r2SCAN+U+rVV10 gives Mn3WO6 [R3] a G-modulus of 55 GPa and an elastic modulus of 147 GPa.
r2SCAN gives Sc2Rh3In [P-3m1] a G-modulus of 71.6 GPa and an elastic modulus of 187 GPa.
r2SCAN+rVV10 predicts that alpha-Sn has a G-modulus of 25 GPa and an elastic modulus of 64 GPa. Measurements on Sn (I41/amd) find a shear modulus of 20 GPa. Measurements on Sn (β, I41/amd) find a Young's modulus of 50 GPa (298 K).
r2SCAN predicts that Co5Ru11 [P4/mmm] has a G-modulus of 165 GPa and an elastic modulus of 413 GPa.
r2SCAN+rVV10 gives Ti3Zn2O [P4132] a G-modulus of 104 GPa and an elastic modulus of 255 GPa.
r2SCAN predicts that Na5Gd4Si4O16F [I-4] has a G-modulus of 50 GPa and an elastic modulus of 130 GPa.
r2SCAN gives La2Cu15Zn2 [R-3m] a G-modulus of 28 GPa and an elastic modulus of 79 GPa.
r2SCAN+rVV10 predicts that Ti3Nb2Ge3 [P63/mcm] has a G-modulus of 68 GPa and an elastic modulus of 178 GPa.
r2SCAN predicts that KCuZrS3 [Cmcm] has a G-modulus of 28 GPa and an elastic modulus of 68 GPa.
r2SCAN+U gives CaCrF5 [C2/c] a G-modulus of 36 GPa and an elastic modulus of 93 GPa.
r2SCAN+rVV10 predicts that ZnBe2Te3 [Cc] has a G-modulus of 36 GPa and an elastic modulus of 89 GPa.
PBEsol predicts that CuCdVO4 [Cmcm] has a G-modulus of 33 GPa and an elastic modulus of 90 GPa.
r2SCAN predicts that ZrTiAs [I4/mmm] has a G-modulus of 77 GPa and an elastic modulus of 197 GPa.
r2SCAN+D4 gives TaNb2Te6 [C2/m] a G-modulus of 24 GPa and an elastic modulus of 59 GPa.
r2SCAN predicts that pseudowollastonite-type SrGeO3 has a G-modulus of 38 GPa and an elastic modulus of 97 GPa.
r2SCAN predicts that perovskite-type CdVO3 has a G-modulus of 88 GPa and an elastic modulus of 232 GPa.